α-Al2O3, carbon atom occupying an aluminum lattice site, charge +2, spin 1/2, about C1 symmetry, nucleus: O with 4 Al at 1.88 to 2.04 Å, 2.44 Å from the atom with the most spin | r2SCAN on HSE06 geometries (remark: in a test radical the isotropic part was over 25% off the all-electron value) | isotropic ¹⁷O hyperfine coupling a -30.2 MHz | axial ¹⁷O hyperfine coupling b (A∥ = a + 2b) -30.2 MHz
monoclinic HfO2, yttrium–vacancy complex (Y_Hf–Vac_O), charge 0, spin 1/2, on the O site with 3 Hf at a mean 2.08 Å, about C1 symmetry, nucleus: O with 3 Hf at 2.04 to 2.18 Å, 3.73 Å from the atom with the most spin | r2SCAN on HSE06 geometries (remark: in a test radical the isotropic part was over 25% off the all-electron value) | isotropic ¹⁷O hyperfine coupling a -10.3 MHz | axial ¹⁷O hyperfine coupling b (A∥ = a + 2b) -1.94 MHz
quartz (SiO2) [#154], carbon–tin complex (C_Si–Sn_Si), charge +1, spin 1/2, about C1 symmetry, nucleus: O with 2 Si at 1.60 to 1.62 Å, 2.56 Å from the atom with the most spin | DD-PBE0 on HSE06 geometries | isotropic ¹⁷O hyperfine coupling a -4.13 MHz | axial ¹⁷O hyperfine coupling b (A∥ = a + 2b) -7.70 MHz | quadrupole coupling eQVzz/h of ¹⁷O -5.47 MHz | net spin on the atom (in its Voronoi cell) 0.037 electrons